Task: estimate the harmonic transition-state theory on rev-vdW-DF2 result for the decomposition of surface-bound CHCHO to surface-bound C₂H₂ and oxygen adatom on Ru(0001) (remark: this method missed its lab check on barriers).
Answer: log₁₀ of the forward rate constant kf (s⁻¹) at 200 °C 3.1, log₁₀ of the forward rate constant kf (s⁻¹) at 300 °C 4.8, log₁₀ of the forward rate constant kf (s⁻¹) at 400 °C 6.0 and lg(k_rev/s⁻¹) at 300 °C, site-normalised, unit coverages -5.1